Calculated properties

## gaseous PdCl2(tmeda)⁻, doublet, anion of: dichloro(tetramethylethylenediamine)palladium
ωB97X-D3(BJ) results
q_Hirshfeld(Pd): 0.45 e
Hirshfeld charge per Cl atom: -0.62 e
Hirshfeld charge on the tetramethylethylenediamine ligand: -0.22 e
Hirshfeld spin density on Pd: 0.77
Hirshfeld spin population ρ_spin of each Cl: 0.06
Hirshfeld spin population on the tetramethylethylenediamine ligand: 0.11